Simulation summary

formula & symmetry & system & functional & remark & surface energy [J/m2] & observed \\
\hline
V$_{3}$RbO$_{8}$ & P2$_{1}$/m, no. 11 & (1 0 -2) surface plane & DFT-r2SCAN & - & 0.3 & - \\
1T-HfTe$_{2}$ & - & (0001) surface plane & r2SCAN+D4 & - & 0.1 & - \\
VTaTi$_{4}$ & C2/m, no. 12 & (2 1 -1) surface plane & DFT-r2SCAN & - & 2.0 & - \\
ScYO$_{3}$ & Pnma, no. 62 & (0 0 1) surface plane & r2SCAN+rVV10 & - & 1.7 & - \\
Be$_{2}$Zr$_{2}$Mg & P4/mbm, no. 127 & (2 1 1) surface plane & DFT-r2SCAN & - & 1.9 & - \\
Ca2Bi2O5 & P-1 & (100) surface & DFT-r2SCAN & - & 0.5 & - \\
AlFe$_{3}$Si$_{2}$ & P4/mmm, no. 123 & (1 1 1) surface plane, no spin & DFT-PBEsol & - & 2.8 & - \\
brownmillerite In$_{2}$Sr$_{2}$O$_{5}$ & - & (1 1 0) surface plane & DFT-r2SCAN & - & 1.3 & - \\
NiSi$_{2}$P$_{3}$ & Imm2, no. 44 & (1 3 2) surface plane, no spin & DFT-r2SCAN & - & 1.0 & - \\
GaSm$_{3}$C & Pm-3m, no. 221 & (1 1 0) surface plane & DFT-r2SCAN & - & 1.0 & - \\
InAg$_{4}$Li$_{4}$ & P-3m1, no. 164 & (01-13) surface plane & DFT-r2SCAN & - & 0.7 & - \\
Al$_{9}$Fe$_{2}$Ba & P6/mmm, no. 191 & (20-21) surface plane & DFT-r2SCAN & - & 1.3 & - \\
CsDyCdSe3 & Cmcm & (010) surface & r2SCAN+rVV10 & - & 0.3 & - \\
InAg$_{3}$Mg$_{2}$La$_{3}$ & Amm2, no. 38 & (1 0 2) surface plane & DFT-r2SCAN & - & 0.9 & - \\
GdNa$_{2}$Cl$_{5}$ & Pnma, no. 62 & (0 1 1) surface plane & DFT-r2SCAN & - & 0.2 & - \\
LaNi3Cu2 & P6/mmm & (11-21) surface, no spin & DFT-r2SCAN & - & 1.6 & - \\
CuZr$_{2}$Si$_{2}$ & C2/m, no. 12 & (1 0 -1) surface plane & r2SCAN+rVV10 & - & 2.2 & - \\
Bi$_{4}$Ag$_{3}$La$_{3}$ & I-43d, no. 220 & (2 1 1) surface plane & DFT-r2SCAN & - & 0.8 & - \\
Hg$_{2}$AuEu & Cmcm, no. 63 & (0 1 0) surface plane & DFT-r2SCAN & - & 0.5 & - \\
AgHg2BS4 & I-42m & (101) surface & DFT-r2SCAN & - & 0.3 & - \\
AgMo6S8 & R-3 & (11-20) surface & DFT-r2SCAN & - & 0.6 & - \\
AlZr$_{6}$Te$_{2}$ & P-62m, no. 189 & (11-21) surface plane & DFT-r2SCAN & - & 1.4 & - \\
α-SrGeO$_{3}$ & - & (1 1 -1) surface plane & DFT-r2SCAN & - & 0.8 & - \\
AuAg$_{2}$Ca & I4/mmm, no. 139 & (0 0 1) surface plane & DFT-r2SCAN & - & 0.8 & - \\
MgCu$_{2}$GeTe$_{4}$ & I-42m, no. 121 & (0 0 1) surface plane & DFT-r2SCAN & - & 0.3 & - \\
rock-salt InP & Fm-3m & (110) surface & DFT-r2SCAN & - & 0.6 & InP (F-43m): surface energy 0.86 J/m² ((110) face, fracture surface energy) \\
Ti$_{3}$Hf$_{2}$Ge$_{4}$ & Pnma, no. 62 & (1 1 1) surface plane & DFT-r2SCAN & - & 2.0 & - \\
PtNb$_{2}$Te$_{6}$ & P-31m, no. 162 & (10-11) surface plane & r2SCAN+rVV10 & perhaps lowered by a distortion & 0.3 & - \\
Pb$_{2}$Cd$_{2}$As$_{3}$P & C2, no. 5 & (1 1 0) surface plane & r2SCAN+rVV10 & - & 0.6 & - \\
TiRe & Pm-3m & (310) surface & DFT-r2SCAN & - & 3.0 & - \\
ZnCd$_{7}$Te$_{8}$ & F-43m, no. 216 & (1 0 0) surface plane & DFT-r2SCAN & - & 0.3 & - \\
FeMnSi$_{2}$ & P2$_{1}$, no. 4 & (0 1 0) surface plane & DFT-r2SCAN & - & 1.9 & - \\